First-principles data

| Formula | Symmetry | System | Method | Remark | E_form [eV] |
|---|---|---|---|---|---|
| Ca2ZrPt3Ge4 (calcium zirconium platinum germanide) | P-4m2 | V_Pt× defect (8-fold site), 30-atom cell, μ_i = μ_i(pure element) | DFT-PBEsol | - | 2.8 |
| Zn-Al compound Zn3Al | P4/mmm | V_Zn× defect (next to 4 Al and 8 Zn), Al-rich case, periodic cell with 32 atoms | hybrid DFT (HSE06) | doubtful: it includes the strain energy of another functional's geometry | 0.3 |
| Nb-Co-Al compound NbCoAl | Amm2 | Co_Nb× defect (next to 5 Al, 7 Co and 4 Nb), 36-atom cell, μ_i = μ_i(pure element) | hybrid DFT (HSE06) | doubtful: it includes the strain energy of another functional's geometry | -5.6 |
| SrCu2SnSb2 (strontium copper tin antimonide) | P-3m1 | Sn_Sr× defect, 24-atom cell, μ_i = μ_i(pure element) | r2SCAN+SOC | doubtful: it includes the strain energy of another functional's geometry | 3.1 |
| Mg2Ru2P | C2/m | neutral O interstitial, 30-atom cell, from the pure elements | DFT (r2SCAN) | - | -2.3 |
| Ba4SrB3N6 | Im-3m | V_Ba× defect, 28-atom cell, μ_i = μ_i(pure element) | DFT (r2SCAN) | - | -0.4 |
| In4Ga4Se5Te3 | Pm | neutral Ga-on-In antisite (site 1 of 4), 32-atom cell, from the pure elements | HSE06+D3(BJ) | doubtful: it includes the strain energy of another functional's geometry | 0.0 |
| TaSi2C3 | Cm | C_Si× defect (site 4 of 4), 36-atom cell, μ_i = μ_i(pure element) | DFT-PBEsol | - | 3.3 |
| Mn-Fe-Ni compound Mn3FeNi12 | Cmmm | Fe_Mn× defect (site 2 of 2), 32-atom cell, μ_i = μ_i(pure element) | r2SCAN+rVV10 | doubtful: it includes the strain energy of another functional's geometry | 0.3 |
| Y2ZrP3 | I4/mmm | neutral P interstitial, 30-atom cell, from the pure elements | DFT (LDA) | doubtful: it includes the strain energy of another functional's geometry | 1.0 |
| Ca-Y compound CaY8 | I4/mmm | C_i× defect, Y-rich case, periodic cell with 27 atoms | DFT-PBEsol | - | -0.6 |
| La6ZrO12 (lanthanum zirconium oxide) | R-3 | Cu_i× defect, 38-atom cell, μ_i = μ_i(pure element) | SevenNet-l3i5 (machine-learned potential) | - | -1.9 |
| Ba2PdZn3Ga4 | P-4m2 | neutral Ga-on-Zn antisite (4-fold site), 30-atom cell, from the pure elements | DFT-PBEsol | - | -0.4 |
| Mn5BGe3 | P63/mcm | B_Mn× defect (8-fold site), 36-atom cell, μ_i = μ_i(pure element) | DFT (r2SCAN) | - | 3.0 |
| Pb4SnSe4Te | Cm | Pb_Se× defect (site 2 of 4), 30-atom cell, μ_i = μ_i(pure element) | DFT-PBEsol | - | 2.7 |
| Mg4PdAg2Sn | R-3m | neutral Ag vacancy, 32-atom cell, from the pure elements | SG4 | doubtful: it includes the strain energy of another functional's geometry | 0.6 |